Computed values

francium peroxide (Immm) | r²SCAN+SOC | SOC-induced valence-band spin splitting 0.00 meV | α (VB spin splitting) 0.00 eV Å | spin-orbit-induced spin splitting in the conduction band 0.00 meV | conduction band spin splitting parameter α$_c$ 0.00 eV Å
CaHClF$_2$ (P2$_1$/m) | r²SCAN+SOC | SOC-induced valence-band spin splitting 0.00 meV | α (VB spin splitting) 0.00 eV Å | spin-orbit-induced spin splitting in the conduction band 0.00 meV | conduction band spin splitting parameter α$_c$ 0.00 eV Å
C$_{16}$H$_{14}$N$_2$O$_5$ (P$\bar{1}$) | r²SCAN+SOC | SOC-induced valence-band spin splitting 0.00 meV | α (VB spin splitting) 0.00 eV Å | spin-orbit-induced spin splitting in the conduction band 0.00 meV | conduction band spin splitting parameter α$_c$ 0.00 eV Å
RbCu$_2$SbBr$_6$ (R$\bar{3}$) | r²SCAN+SOC | SOC-induced valence-band spin splitting 0.00 meV | α (VB spin splitting) 0.00 eV Å | spin-orbit-induced spin splitting in the conduction band 0.00 meV | conduction band spin splitting parameter α$_c$ 0.00 eV Å
BaCl$_2$·2H$_2$O (P2$_1$/c) | r²SCAN+SOC | SOC-induced valence-band spin splitting 0.00 meV | α (VB spin splitting) 0.00 eV Å | spin-orbit-induced spin splitting in the conduction band 0.00 meV | conduction band spin splitting parameter α$_c$ 0.00 eV Å
orthorhombic CaHfO3 (Pnma) | r²SCAN+SOC | SOC-induced valence-band spin splitting 0.00 meV | α (VB spin splitting) 0.00 eV Å | Δ$_{SO}$ (conduction band) 0.24 eV | spin-orbit-induced spin splitting in the conduction band 0.00 meV | conduction band spin splitting parameter α$_c$ 0.00 eV Å
BaSr$_2$PbCl$_8$ (Pmmm) | r²SCAN+SOC | SOC-induced valence-band spin splitting 0.00 meV | α (VB spin splitting) 0.00 eV Å | spin-orbit-induced spin splitting in the conduction band 0.00 meV | conduction band spin splitting parameter α$_c$ 0.00 eV Å
AgBiOTe (P4/nmm) | r²SCAN+SOC | SOC-induced valence-band spin splitting 0.00 meV | α (VB spin splitting) 0.00 eV Å | spin-orbit-induced spin splitting in the conduction band 0.00 meV | conduction band spin splitting parameter α$_c$ 0.00 eV Å
Ra$_3$In$_2$O$_5$Br$_2$ (I4/mmm) | r²SCAN+SOC | SOC-induced valence-band spin splitting 0.00 meV | α (VB spin splitting) 0.00 eV Å | spin-orbit-induced spin splitting in the conduction band 0.00 meV | conduction band spin splitting parameter α$_c$ 0.00 eV Å
C$_{12}$H$_{18}$O$_5$ (Pc) | r²SCAN+SOC | SOC-induced valence-band spin splitting 0.00 meV | spin-orbit-induced spin splitting in the conduction band 0.00 meV
K$_2$LaNb$_5$O$_{15}$ (P4/mbm) | r²SCAN+SOC | SOC-induced valence-band spin splitting 0.00 meV | α (VB spin splitting) 0.00 eV Å | spin-orbit-induced spin splitting in the conduction band 0.00 meV | conduction band spin splitting parameter α$_c$ 0.00 eV Å
C$_{17}$H$_{14}$O$_2$ (Cc) | r²SCAN+SOC | SOC-induced valence-band spin splitting 0.00 meV | spin-orbit-induced spin splitting in the conduction band 0.00 meV
C$_2$H$_4$N$_{12}$ (P2$_1$/c) | r²SCAN+SOC | SOC-induced valence-band spin splitting 0.00 meV | α (VB spin splitting) 0.00 eV Å | spin-orbit-induced spin splitting in the conduction band 0.00 meV | conduction band spin splitting parameter α$_c$ 0.00 eV Å
LaYV2O8 (I-4m2) | r²SCAN+SOC | SOC-induced valence-band spin splitting 1 meV | spin-orbit-induced spin splitting in the conduction band 0.00 meV
Cs$_3$Mo$_2$O$_6$F$_3$ (P6$_3$/mmc) | r²SCAN+SOC | SOC-induced valence-band spin splitting 0.00 meV | α (VB spin splitting) 0.00 eV Å | spin-orbit-induced spin splitting in the conduction band 0.00 meV | conduction band spin splitting parameter α$_c$ 0.00 eV Å
BaGe$_2$As$_2$ (P4$_2$mc) | r²SCAN+SOC | SOC-induced valence-band spin splitting 0.00 meV | spin-orbit-induced spin splitting in the conduction band 13 meV